Task: estimate the GGA-PBEsol result for In4PAs2Sb(100) surface (space group I-42m) (6.1 Å film).
Answer: E_vac − EF 4.97 eV

Task: estimate the GGA-PBEsol result for the neutral Ni_Pt defect (4-fold site) in Ga4NiPt3La2 (space group P-4m2) (30-atom cell, from the pure elements).
Answer: E_form 0.90 eV

Task: estimate the vdW-DF-C09 result for tritin tetraoxide(100) surface (space group Pbam) (18.2 Å film).
Answer: VBM depth below vacuum 5.33 eV

Task: estimate the GGA-PBEsol result for the (110) surface of CoPt3 (space group Pmmm) (6.6 Å film) (remark: doubtful).
Answer: spin polarisation near the Fermi level -35.35 %

Task: estimate the r²SCAN result for the neutral In_Sn defect in Sn2InMg9 (space group P4/mmm) (24-atom cell) (remark: doubtful).
Answer: electronic density of states near the Fermi level (within about 0.4 eV) 0.339 states/eV per atom

Q: What does GGA-PBEsol give for InCu3O2 (space group Ibam)?
A: The electronic density of states near the Fermi level (within about 0.4 eV) is 0.145 states/eV per atom, the G_VRH is 4.32 GPa, the Hill Young's modulus EH is 12.78 GPa and the Poisson's ratio (Voigt–Reuss–Hill average) is 0.477.

Q: What does PET-OMat-S (machine-learned potential) give for the Cl_S defect (site 3 of 3) in ordered CdS0.6Te0.4 (space group Cm) (1 in 9)?
A: The substitution energy E_sub is -0.29 eV.

Task: estimate the GGA-PBEsol result for ZrTa2SiC4 (space group P3m1).
Answer: electronic density of states near the Fermi level (within about 0.2 eV) 0.597 states/eV per atom, G_VRH 57.14 GPa, Hill Young's modulus EH 155.8 GPa, second-order elastic constant C11 292.9 GPa, second-order elastic constant C12 126.3 GPa and second-order elastic constant C13 154.6 GPa

Q: What does GGA-PBEsol give for PdVNb6(100) surface (space group I4/mmm) (9.1 Å film)?
A: The E_vac − EF is 4.45 eV.

Task: estimate the PET-MAD-S 1.6 (machine-learned potential) result for La3Au2Si4 (space group C2/m).
Answer: lowest q = 0 optical phonon frequency ν_opt (minus sign if imaginary) 31.09 1/cm

Task: estimate the optB86b-vdW result for MoTaSe4 (space group Pm).
Answer: electronic density of states near the Fermi level (within about 0.2 eV) 0.554 states/eV per atom

Q: What does HSE give for Rh4MnTi5 (space group P4/mmm) (remark: doubtful: it includes the strain energy of another functional's geometry)?
A: The E_form is -0.71 eV atom⁻¹.